| Formula | Space group | Case | Method | Remark | Result |
|---|---|---|---|---|---|
| a-InGaZnO₄ surface at a coverage of 6.9 OH/nm² | - | band of the symmetric Ga-C stretch of CH3 bonded to Ga (one mode per cell) at the reacting site before the step O-GaMe2* + H2O → O-GaMe(OH)* + CH4 (earlier: GaMe3 binds at O-H and loses Me as CH4), A_cell = 1.2 nm² | GGA-PBEsol | not checked against measurements; one small patch, and a learned potential made the glass; noisy force constants; rough, from few k-points | infrared intensity (per cell, summed over both in-plane directions) 54 km/mol |
| Al₂O₃/GaN(0001) interface | - | N vacancy with added F (charge +2; 1.3 Å into the GaN from the interface at the Ga face (0001) of GaN; nearest its centre are F at 0.0 Å, Ga at 2.1 Å and Ga at 2.2 Å) in a stack | PBEsol on HSE06 geometries | atoms' shifts narrowly missed their lab check; one small model of the interface; the glass has partly ordered | initial-state O 1s binding-energy shift caused by the defect (one atom 3.1 Å from the defect's centre) 0.94 eV; initial-state N 1s binding-energy shift caused by the defect (mean over 2 atoms 3.1 Å from the defect's centre) 0.90 eV; initial-state N 1s binding-energy shift caused by the defect (mean over 3 atoms 3.2 Å from the defect's centre, the lower in value of 2 sorts there) 0.87 eV; initial-state N 1s binding-energy shift caused by the defect (one atom 3.2 Å from the defect's centre, the higher in value of 2 sorts there) 0.91 eV; initial-state N 1s binding-energy shift caused by the defect (one atom 3.3 Å from the defect's centre) 0.89 eV; initial-state N 1s binding-energy shift caused by the defect (mean over 2 atoms 3.4 Å from the defect's centre) 0.87 eV |
| RuAl | Pm3̄m | La-for-Ru substitution (La(Ru)) | PBEsol on r²SCAN geometries | not checked against measurements | solution energy (against bulk La and bulk Ru) 2.88 eV |
| orthorhombic (Pca2_1) Hf₀.₅Zr₀.₅O₂(001) ferroelectric capacitor with W(110) electrodes at zero bias | - | 8 cation planes thick, ordered alloy, bcc W strained to fit the film, abrupt single-domain model, polarization counted from cubic fluorite, with Pt in place of the metal of the electrode's first plane at its top interface, polarized toward the top interface, at the interface that the polarization points toward | r²SCAN+rVV10 | not checked against measurements; an electrode reconstructed; the film reconstructed here | distance from the film's outermost cations to the electrode's first plane 2.57 Å; buckling of the electrode's first plane 0.14 Å; Bader charge of the nearer half of the electrode -2.69 e/nm²; mean Bader charge of the film's outermost O -1.25 e; greatest height of the film's O beyond its outermost cations 0.40 Å |
| the second transition state in the aqueous oxidation of the Si-C bond of Si(OH)2F-CH2SiH3 (a cluster model of SiC or SiCO) by H2O2 with F⁻ | - | 3 further explicit waters, etchant at 1 mol/L, its parts already together, multistep oxidation; at this point: C-O forms, Si-C breaks, O-O breaks and H transfer | B3LYP-D4/C-PCM | - | Si-C distance (bond to the leaving group) 2.066 Å; magnitude of the imaginary frequency 630 cm-1 |
| α-cristobalite SiO2(101) with 4.9 single silanols per nm² | - | reaction O-H* + SiMe3Cl + H2O → O-SiMe3* + HCl + H2O (first ligand exchange), 1.63 nm² cell | RPBE//r²SCAN+rVV10 | r2SCAN+rVV10 missed its lab check on barriers | reverse barrier (largest rise from a minimum to a saddle) 1.09 eV |
| monoclinic ZrO₂ | P2₁/c | Se-for-O substitution (Se(O)), O site with Zr coordination number 3 and average bond distance 2.09 Å, supercell moment 0 μB for charge +2, 1 μB for charge +1, metastable atomic arrangement for charge +2 | r²SCAN | it has rearranged away from the named sites; one charge is never the lowest (negative U); the host also self-traps holes; such energies were too low in their lab check | vertical emission energy if radiative (hole capture at charge +1) 0.12 eV; vertical photoionization energy (hole release from charge +2) 3.72 eV |
| HCO* → CH* + O* on the Al-terminated Ni₂Al₃(101̄1) surface | - | - | harmonic transition-state theory on RPBE//rev-vdW-DF2 | - | log10 of the forward rate constant in s⁻¹ (200 °C) 6.3; log10 of the forward rate constant in s⁻¹ (300 °C) 7.6; log10 of the forward rate constant in s⁻¹ (400 °C) 8.5; log10 of the backward rate constant in s⁻¹ (300 °C, per site at unit coverages) -10.7 |
| bond cleavage in HCOOH* to yield COOH* and H* on Mo(110) with an acetylacetonate adlayer of 2.3 ligands nm⁻² | - | 1.75 nm² cell, acac: acetylacetonate | RPBE//rev-vdW-DF2 | not checked against measurements; the layer has a lower arrangement that the search missed | reaction energy (each species adsorbed separately) -0.54 eV |
| ordinary-density a-SiO₂ from a bond-switching model, with one extra La atom | - | +1 charge state, average over supercells | r²SCAN | not checked against measurements; the glass is a bond-switching model; a lower path may be missing | barrier to migrate 10 Å from its lowest site 2.50 eV |
| CH₂CHCH₂-precovered Ru(0001) (2.9 CH₂CHCH₂ per nm²) with adsorbed NH₃ | - | lateral cell area: 1.02 nm² | rev-vdW-DF2 | - | net Bader charge on the adsorbate 0.12 e; work function change on adsorption -0.38 eV; highest harmonic wavenumber of the adsorbate 3449 cm-1 |
| HfO₂-on-silicon system with (001) substrate orientation | - | Si atom (bonded to 3 Si at 2.35 to 2.43 Å and 1 Hf at 3.15 Å; 0.0 Å from the defect's centre; 0.3 Å into the Si from the interface) at a Si dangling bond (backed by three Si) (charge -1; 0.3 Å into the Si from the interface) in a stack | PBEsol ΔSCF on HSE06 geometries | atoms' shifts narrowly missed their lab check; one small model of the interface; the frozen core made Si's shifts 12% too large in test molecules | core-level Si 2p binding-energy shift (relative to the mean line inside the Si without the defect) -0.76 eV; initial-state part of the Si 2p shift (relative to the mean line inside the Si without the defect) -0.65 eV; final-state (screening) part of the Si 2p shift (relative to the mean line inside the Si without the defect) -0.11 eV |
| NH₃* → NH₂* + H* on Ir(111) precovered with 1.9 CH₂CHCH₂/nm² | - | lateral cell area: 1.03 nm² | RPBE//rev-vdW-DF2 | - | activation barrier from the adsorbed reactant 1.24 eV; reverse activation barrier from the separately adsorbed products 0.87 eV; energy of the transition state less that on the clean surface, both relative to the gas 0.20 eV |
| Si-O bond breaking by H₃PO₄(aq) in SiO₂ modeled as a Si(OH)₂F-OSiH₃ cluster | - | plus 4 explicit H2O, etchant conc. 1 M, proceeding associatively | ωB97M-V/C-PCM//B3LYP-D4 | this method missed its lab check; the change with temperature is unreliable | log10 of the Eyring rate per bond in s⁻¹ (80 °C, 1 mol/L of etchant) 0.4; log10 of the Eyring rate per bond in s⁻¹ (160 °C, 1 mol/L of etchant) 0.8 |
| m-HfO₂ | - | Sn-for-Hf substitution adjacent to an O self-interstitial (Sn(Hf)–Oᵢ), charge -1, spin 1/2, about C1 symmetry, nucleus: O with 3 Hf at 2.04 to 2.10 Å, 4.45 Å from the atom with the most spin | HSE | this charge is never the stable one | isotropic ¹⁷O hyperfine coupling a -4.88 MHz; axial ¹⁷O hyperfine coupling b (A∥ = a + 2b) -2.94 MHz; quadrupole coupling eQVzz/h of ¹⁷O -0.84 MHz; field-gradient asymmetry η 0.84; net spin on the atom (in its Voronoi cell) 0.016 electrons; net s spin on the atom (in its PAW sphere) 0.001 electrons |
| Ni(EtCp)2 adsorbed on Al/Ni-terminated NiAl(110) precovered with 11.0 H per nm² | - | lateral cell area: 1.64 nm² | optB88-vdW//rev-vdW-DF2 | the same calculation in rev-vdW-DF2 missed its lab check on clean surfaces | adsorption energy (negative if bound) -1.06 eV; change in adsorption energy from the clean surface (positive if weaker) 0.08 eV |